Simulation summary

Formula	Space group	Case	Functional	Result
Zn2InPN4	Pmn21	(120) surface	r2SCAN	surface formation energy 1.42 J m⁻²
Cu$_6$TaNbSe$_8$	No. 216	-	r2SCAN	volume 22.7 Å³/atom
Ag2GaBSe4	I-4	-	r2SCAN	volumetric mass density 5.78 g cm⁻³; decomposition energy ΔE$_d$ (compound minus competing phases) 29 meV per atom; cohesive energy 3.44 eV/atom
ScMo$_2$O$_6$	No. 14	-	HSE06	maximum local moment m$_{max}$ 0.48 μ_B; net magnetization 0.00 T; E(lowest non-FM order) − E(FM) -9 meV per magnetic atom